compound, space group, system, functional, remark, result
clean TiN(100), -, "reaction [C5H4N]* + MoF6 → F* + [C5H4N]MoF5* at a full inhibitor layer of pyridine (bound by pyridine → C5H4N* + ½ H2; 4.5 per nm²), 1.78 nm² cell", r2SCAN+rVV10, "not checked against measurements; from a constrained structure, not a true saddle; the top may be a constrained point on the way into the layer", saddle-point energy relative to the isolated reactants -0.39 eV
RuAl, Pm-3m, "(320) surface, unreconstructed, vicinal to (110), lowest-energy edge termination in PBEsol at midway chemical potentials, whose least coordinated atom is Al with 8 neighbours, with 0.5 more Al atoms per period than the crystal and its terraces would have", LDA on rescaled PBEsol geometries, not checked against measurements, work function 4.7 eV
a-InGaZnO₄ model prepared by cooling at 270 K/ps, -, "O atom (bonded to 2 Ga and 2 Zn; 3.70 Å from the defect) at an O vacancy holding one H (charge +1; as H on metal; the missing O was bonded to 2 In, 1 Ga and 1 Zn; nearest metals Ga at 1.8 Å, Zn at 2.2 Å, In at 2.6 Å, In at 2.8 Å and Ga at 3.3 Å)", r²SCAN, such values missed their lab check; a learned potential made the glass, oxygen-17 quadrupolar coupling C_Q 2.67 MHz; ηQ 0.70
lone Na atom on free-standing graphene with a V3 trivacancy, -, -, rev-vdW-DF2 on r2SCAN+rVV10 geometries, not checked against measurements, cross-layer diffusion barrier starting at the landing site 2.13 eV